When natisite-type TiLi2SiO5 is calculated with r2SCAN+rVV10, the modulus of elasticity in shear is 70 GPa and the Young modulus is 176 GPa. We ran r2SCAN+rVV10 on Sr2SiSe4 [Ama2] and found that its modulus of elasticity in shear is 18 GPa and its Young modulus is 47 GPa. When C1b PtMnSb is calculated with r2SCAN meta-GGA, the modulus of elasticity in shear is 35 GPa and the Young modulus is 96 GPa. We ran r2SCAN+rVV10 on Hf3ScSi4 [Pm] and found that its modulus of elasticity in shear is 91 GPa and its Young modulus is 226 GPa. When Bi4As2Se3 [P-3m1] is calculated with r2SCAN meta-GGA, the modulus of elasticity in shear is 17 GPa and the Young modulus is 42 GPa. We ran r2SCAN meta-GGA on ZnPd2Zr [Pmmn] and found that its modulus of elasticity in shear is 43 GPa and its Young modulus is 119 GPa. We ran r2SCAN+rVV10 on SnMg3La4 [R-3m] and found that its modulus of elasticity in shear is 20 GPa and its Young modulus is 52 GPa. When Hf3InN2 [P63/mmc] is calculated with r2SCAN+rVV10, the modulus of elasticity in shear is 120 GPa and the Young modulus is 298 GPa. When Al4Mo2Tb [I4/mmm] is calculated with r2SCAN meta-GGA, the modulus of elasticity in shear is 92 GPa and the Young modulus is 228 GPa. When Ga3ZnZr2 [Cm] is calculated with r2SCAN meta-GGA, the modulus of elasticity in shear is 75 GPa and the Young modulus is 185 GPa. We ran r2SCAN meta-GGA on SnSiS4 [I-4] and found that its modulus of elasticity in shear is 14 GPa and its Young modulus is 34 GPa. We ran r2SCAN meta-GGA on Zr5O2 [C2/c] and found that its modulus of elasticity in shear is 78 GPa and its Young modulus is 200 GPa. When V6O13 [C2/m] is calculated with r2SCAN meta-GGA, the modulus of elasticity in shear is 74 GPa and the Young modulus is 197 GPa. When Ni47NbGe16 [I4/mmm] is calculated with r2SCAN meta-GGA, the modulus of elasticity in shear is 92 GPa and the Young modulus is 242 GPa. When Cu3Pd2 [R-3m] is calculated with r2SCAN meta-GGA, the modulus of elasticity in shear is 61 GPa and the Young modulus is 164 GPa. When LiCsTeO4 [I-4] is calculated with r2SCAN meta-GGA, the modulus of elasticity in shear is 10 GPa and the Young modulus is 27 GPa.